Simulation summary

Task: estimate the r2SCAN-D4/SMD//B3LYP-D4 with no outer waters result for the aqueous conversion of [Sb(NO3)(OH)2(H2O)2] (distorted square pyramidal, singlet, ligand bound by 1 O) to [Sb(NO3)(OH)2] (trigonal pyramidal, singlet, ligand bound by 1 O) (balanced by liquid water; ligand, in any protonation state: nitrate) (remark: not checked against measurements).
Answer: standard Gibbs energy change at 25 °C -15.1 kJ mol⁻¹

Q: What does ωB97M-V/SMD//B3LYP-D4 with no outer waters give for the aqueous conversion of [Zn(H3SiO4)2(H2O)3] (trigonal bipyramidal, singlet, ligand bound by 2 O, protonated at O ×6) to [Zn(H3SiO4)2(H2O)4] (octahedral, singlet, ligand bound by 2 O, protonated at O ×6) (balanced by liquid water; ligand, in any protonation state: silicate) (remark: not checked against measurements)?
A: The standard Gibbs energy change at 25 °C is 5.9 kJ mol⁻¹.

Task: estimate the r2SCAN-D4/SMD//B3LYP-D4 with no outer waters result for the aqueous conversion of [Bi(H3SiO4)(H2O)7]²⁺ (dodecahedral, singlet, ligand bound by 1 O, protonated at O ×3) to [Bi(H3SiO4)(H2O)6]²⁺ (pentagonal bipyramidal, singlet, ligand bound by 1 O, protonated at O ×3) (balanced by liquid water; ligand, in any protonation state: silicate) (remark: not checked against measurements).
Answer: standard Gibbs energy change at 25 °C 6.8 kJ mol⁻¹

Q: What does PBE0-D3(BJ)/SMD//B3LYP-D4 with no outer waters give for the aqueous conversion of [FeF2(H2O)4] (octahedral, quintet) to [FeF2(H2O)3] (square pyramidal, quintet) (any H2O consumed or released counted as liquid water) (remark: not checked against measurements)?
A: The standard Gibbs energy change at 25 °C is -2.4 kJ mol⁻¹.

Q: What does PBE0-D3(BJ)/SMD//B3LYP-D4 with no outer waters give for the aqueous conversion of [BiF(H2O)7]²⁺ (dodecahedral, singlet) to [BiF(H2O)6]²⁺ (pentagonal bipyramidal, singlet) (any H2O consumed or released counted as liquid water) (remark: not checked against measurements)?
A: The standard Gibbs energy change at 25 °C is 6.8 kJ mol⁻¹.

Q: What does r2SCAN-D4/SMD//B3LYP-D4 with no outer waters give for the aqueous conversion of [In(NH3)3(H2O)3]³⁺ (octahedral, singlet) to [In(NH3)3(H2O)4]³⁺ (pentagonal bipyramidal, singlet) (any H2O consumed or released counted as liquid water) (remark: not checked against measurements)?
A: The standard Gibbs energy change at 25 °C is 19.4 kJ mol⁻¹.

Task: estimate the LC-ωPBE-D3(BJ)/SMD//B3LYP-D4 with no outer waters result for the aqueous conversion of [Ga(H2PO4)(OH)(H2O)4]⁺ (octahedral, singlet, ligand bound by 1 phosphoryl O, protonated at phosphoryl O ×2) to [Ga(H2PO4)(OH)(H2O)3]⁺ (trigonal bipyramidal, singlet, ligand bound by 1 phosphoryl O, protonated at phosphoryl O ×2) (balanced by liquid water; ligand, in any protonation state: phosphate) (remark: not checked against measurements).
Answer: standard Gibbs energy change at 25 °C 14.6 kJ mol⁻¹

Q: What does r2SCAN-D4/SMD//B3LYP-D4 with no outer waters give for the aqueous conversion of [Sn(C2H8N2)(H2O)2]²⁺ (distorted seesaw, singlet, ligand bound by 2 amine N) to [Sn(C2H9N2)(OH)(H2O)2]²⁺ (seesaw, singlet, ligand bound by 1 amine N, protonated at amine N) (balanced by liquid water; ligand, in any protonation state: ethylenediamine) (remark: not checked against measurements)?
A: The standard Gibbs energy change at 25 °C is 6.0 kJ mol⁻¹.